DFT results

With r2SCAN+rVV10, we obtain for a stack of 6 WS2 monolayers in AbA CaC AbA BcB CaC AbA order (sites lettered from the bottom, anions in capitals) a spacing between the facing atomic planes of layers 1 and 2 (from the bottom) of 3.132 Å, a spacing between the facing atomic planes of layers 2 and 3 (from the bottom) of 3.121 Å, a spacing between the facing atomic planes of layers 3 and 4 (from the bottom) of 3.118 Å, a spacing between the facing atomic planes of layers 4 and 5 (from the bottom) of 3.120 Å and a spacing between the facing atomic planes of layers 5 and 6 (from the bottom) of 3.132 Å.